Computed values

| Crystal | Symmetry | Case | Functional | Remark | Refractive index | Birefringence | lab value |
|---|---|---|---|---|---|---|---|
| Ba3ZnSb2O9 | P63/mmc | - | PBEsol | of the electrons alone, at long wavelengths | 2.10 | 0.0381 | - |
| YIG | Ia-3d | using the r²SCAN-D3 relaxed structure | HSE06 | on the structure from r²SCAN+D3, of the electrons alone, at long wavelengths | 2.15 | 0.000 | refractive index = 2.22 (single crystal, at 1153 nm) |
| zinc-blende aluminum arsenide | - | structure from r2SCAN relaxation | r2SCAN with independent particles and G0W0's gap, at 589 nm | - | 2.98 | 0.000 | refractive index = 3.2 (300 K) |
| ammonium dihydrogen arsenate | I-42d | cell and ions relaxed in r2SCAN+rVV10 | r2SCAN | of the electrons alone, at long wavelengths | 1.58 | 0.0909 | refractive index = 1.6401 (at 300 nm, in the basal plane) |
| potassium dimolybdate | P-1 | - | PBE | of the electrons alone, at long wavelengths | 1.77 | 0.232 | - |
| fluorite ceria | - | - | PBE | of the electrons alone, at long wavelengths | 2.80 | 0.000 | refractive index = 2.2 (cubic, at 5000 nm) |
| langasite-type STGS | - | - | HSEsol | of the electrons alone, at long wavelengths | 1.77 | 0.0506 | - |
| carbon | Fd-3m | r2SCAN-D4 optimized structure | r2SCAN | of the electrons alone, at long wavelengths | 2.40 | 0.000 | refractive index = 2.417 (diamond, white light); C (graphite, P63/mmc): size of the birefringence = 0.5 (single crystal) |
| orthorhombic samarium aluminate | - | - | LDA | of the electrons alone, at long wavelengths | 2.10 | 0.0449 | - |
| hexagonal perovskite Ba3MgSb2O9 | - | - | PBEsol | of the electrons alone, at long wavelengths | 2.01 | 0.0338 | - |
| TbMnO3 | Pnma | on the r2SCAN structure | HSE06 | on the structure from r²SCAN, of the electrons alone, at long wavelengths | 2.22 | 0.0892 | - |
| rock-salt NaBr | Fm-3m | on the r2SCAN+rVV10 structure | r2SCAN+rVV10 with independent particles and G0W0's gap, at long wavelengths | - | 1.61 | 0.000 | refractive index = 1.641 (NaCl type, at 589 nm, 291 K) |
| monazite samarium phosphate | - | - | revPBE | of the electrons alone, at long wavelengths | 1.86 | 0.0865 | - |
| La2Ti2O7 | P21 | - | HSE06 | of the electrons alone, at long wavelengths | 2.17 | 0.0880 | - |
| fluorite-type lead fluoride | - | - | HSEsol | of the electrons alone, at long wavelengths | 1.76 | 0.000 | refractive index = 1.731 (β, high-frequency electronic limit, n infinity) |
| bixbyite indium oxide | Ia-3 | - | PBEsol | of the electrons alone, at long wavelengths | 2.22 | 0.000 | refractive index = 1.95 (at 1250 nm) |
| cubic barium fluoride | Fm-3m | structure from r2SCAN relaxation | PBEsol | on the structure from r²SCAN, of the electrons alone, at long wavelengths | 1.55 | 0.000 | refractive index = 1.45 (IR window material) |
| zinc-blende indium phosphide | - | - | PBEsol | of the electrons alone, at long wavelengths | 3.40 | 0.000 | refractive index = 3.41 (at 700 nm) |
| inverse spinel copper ferrite | Imma | at the r2SCAN+U geometry | PBEsol+U | on the structure from r²SCAN+U, of the electrons alone, at long wavelengths | 2.74 | 0.256 | - |
| B1 calcium selenide | - | - | RPBE | of the electrons alone, at long wavelengths | 2.33 | 0.000 | refractive index = 2.292 (at 555 nm) |
| CaCuP2O7 | P21/c | - | PBE | of the electrons alone, at long wavelengths | 1.88 | 0.198 | - |
| BaFeF4 | Cmc21 | on the r2SCAN structure | HSE06 | on the structure from r²SCAN, of the electrons alone, at long wavelengths | 1.54 | 0.0368 | - |
| cryolite (sodium hexafluoroaluminate) | - | - | HSE06+D3 | of the electrons alone, at long wavelengths | 1.35 | 0.00145 | refractive index = 1.35 (at 5000 nm), size of the birefringence = 0.001 (cryolite, single crystal, at 589 nm) |
| AgI | F-43m | - | revPBE | of the electrons alone, at long wavelengths | 2.19 | 0.000 | refractive index = 2.22 (sphalerite, at 589 nm); AgI (iodyrite, P63mc): size of the birefringence = 0.01 (single crystal, at 589 nm) |